Formula  Space group  Case  Method  Computed energy gap [eV]
ordered WSe0.25Te1.75  Cm, No. 8  +1.6% [001] uniaxial strain  hybrid DFT (HSE06)  1.1
Bi2ScNaO6  R3, No. 146  -3% equibiaxial strain in (0001)  N12  1.1
Zn3SnSe3Te  P3m1, No. 156  -  r2SCAN+rVV10  0.6
RbMgSbI6  P312  at 8 GPa  DFT (PBEsol)  2.0